Computed values

formula	case	theory	IAO net charge q(Mn) [e]	partial charge of the coordinated iodine atom in the intrinsic atomic orbital basis [e]	average IAO charge per water ligand [e]	maximum hydrogen IAO charge [e]	atomic spin population of manganese
[MnI(H2O)5]⁺ in aqueous solution	octahedral, sextet	ωB97M-V/SMD//B3LYP-D4 with no outer waters	1.40	-0.80	0.08	0.433	4.80